First-principles data

PBEsol with the coupling to phonons predicts that BaNF in #12 has a Sommerfeld coefficient γ of 2.23 mJ/(mol K²).
PBEsol with the coupling to phonons gives HfGe₂ in #63 a Sommerfeld coefficient γ of 3.00 mJ/(mol K²).
PBEsol with the coupling to phonons predicts that ReLaPO in #129 has a Sommerfeld coefficient γ of 5.46 mJ/(mol K²).
PBEsol with the coupling to phonons predicts that AcH₂ in #225 has a Sommerfeld coefficient γ of 2.59 mJ/(mol K²).
PBEsol with the coupling to phonons predicts that AuBaSi in #198 has a Sommerfeld coefficient γ of 3.24 mJ/(mol K²).
PBEsol with the coupling to phonons gives AcCaSb in #139 a Sommerfeld coefficient γ of 5.21 mJ/(mol K²).
PBEsol with the coupling to phonons predicts that SnPtLu in #189 has a Sommerfeld coefficient γ of 2.95 mJ/(mol K²).
PBEsol with the coupling to phonons predicts that Ag₂Ra in #191 has a Sommerfeld coefficient γ of 2.99 mJ/(mol K²).
PBEsol with the coupling to phonons gives Zn₂Ir in #123 a Sommerfeld coefficient γ of 2.85 mJ/(mol K²).
PBEsol with the coupling to phonons gives CdPdSb in #216 a Sommerfeld coefficient γ of 3.26 mJ/(mol K²).
PBEsol with the coupling to phonons predicts that SnLi in #123 has a Sommerfeld coefficient γ of 2.42 mJ/(mol K²).
PBEsol with the coupling to phonons predicts that Ag₃Pt in #221 has a Sommerfeld coefficient γ of 4.13 mJ/(mol K²).
PBEsol with the coupling to phonons gives CuHf₂ in #140 a Sommerfeld coefficient γ of 21.13 mJ/(mol K²).
PBEsol with the coupling to phonons gives Sr₂Ba in #139 a Sommerfeld coefficient γ of 9.03 mJ/(mol K²).
PBEsol with the coupling to phonons gives rock-salt YSe a Sommerfeld coefficient γ of 4.11 mJ/(mol K²).
PBEsol with the coupling to phonons predicts that NaCaAu2P2 in P-3m1 has a Sommerfeld coefficient γ of 3.01 mJ/(mol K²).